Computed values

VFeF6 in R-3, #148, -2% biaxial strain parallel to (0001) by PBEsol → lowest optical phonon frequency at Γ (imaginary shown as negative) 72.82 1/cm
Cu2CdSnS2Se2 in Fmm2, #42 by PBEsol → lowest optical phonon frequency at Γ (imaginary shown as negative) 49.62 1/cm
BiSCl in P63mc, #186 by rev-vdW-DF2 → lowest optical phonon frequency at Γ (imaginary shown as negative) 19.32 1/cm, Tr(κ_L)/3 at 300 K 2.493 W m⁻¹ K⁻¹, 300 K lattice thermal conductivity (LTC) transverse to the c axis 3.383 W m⁻¹ K⁻¹, c-axis component of the lattice thermal conductivity tensor at 300 K 0.715 W m⁻¹ K⁻¹, lattice thermal conductivity (κ_xx + κ_yy + κ_zz)/3 at 300 K with one isotope per element 2.501 W m⁻¹ K⁻¹
PdGe in P213, #198 by PBEsol → lowest optical phonon frequency at Γ (imaginary shown as negative) 64.94 1/cm
Ca3Mg2Cu2P4 in P-3m1, #164 by r²SCAN → lowest optical phonon frequency at Γ (imaginary shown as negative) 76.34 1/cm
ordered Ga2CS0.5Se0.5 in I-4, #82 by PBEsol → lowest optical phonon frequency at Γ (imaginary shown as negative) 102.8 1/cm, mean electronic dielectric constant ε_∞ 8.544, polarization-averaged long-wavelength refractive index 2.923
ordered Cd0.75Zn0.25S0.75Te0.25 in P3m1, #156, +3% biaxial strain parallel to (0001) by PBEsol → lowest optical phonon frequency at Γ (imaginary shown as negative) 25.12 1/cm
Ca2PdAu in Fm-3m, #225, +1% biaxial strain parallel to (110) by PET-OMat-S (machine-learned potential) → lowest optical phonon frequency at Γ (imaginary shown as negative) 41.88 1/cm
Mn3HgS2Te2 in P3m1, #156 by r²SCAN (remark: not the ground state) → lowest optical phonon frequency at Γ (imaginary shown as negative) 21.28 1/cm
ordered InP0.125As0.75Sb0.125 in R3m, #160 by PET-OMat-S (machine-learned potential) → lowest optical phonon frequency at Γ (imaginary shown as negative) 20.58 1/cm, Tr(κ_L)/3 at 300 K 7.414 W m⁻¹ K⁻¹, 300 K lattice thermal conductivity (LTC) transverse to the c axis 7.969 W m⁻¹ K⁻¹, c-axis component of the lattice thermal conductivity tensor at 300 K 6.305 W m⁻¹ K⁻¹, lattice thermal conductivity (κ_xx + κ_yy + κ_zz)/3 at 300 K with one isotope per element 7.426 W m⁻¹ K⁻¹
BaNiO2 in Cmcm, #63 by LDA → lowest optical phonon frequency at Γ (imaginary shown as negative) 55.63 1/cm
ordered Cd0.25Zn0.75Te in P-4m2, #115, +1.6% biaxial strain parallel to (001) by r²SCAN → lowest optical phonon frequency at Γ (imaginary shown as negative) 39.14 1/cm, mean electronic dielectric constant ε_∞ 7.836, polarization-averaged long-wavelength refractive index 2.799
Ca3Ta2O8 in R-3m, #166 by SevenNet-0 (machine-learned potential) → lowest optical phonon frequency at Γ (imaginary shown as negative) -78.89 1/cm
CsKSe in P42/mmc, #131, using the CsRbSe cell parameters by PET-OMat-S (machine-learned potential) → lowest optical phonon frequency at Γ (imaginary shown as negative) 30.99 1/cm
Mg3AlGaO6 in R3m by PBEsol → lowest optical phonon frequency at Γ (imaginary shown as negative) 76.74 1/cm, mean electronic dielectric constant ε_∞ 3.392, polarization-averaged long-wavelength refractive index 1.842, birefringence Δn (n_e − n_o) -0.005
HfTi2GeO8 in Cmmm, #65 by PBEsol → lowest optical phonon frequency at Γ (imaginary shown as negative) -26.57 1/cm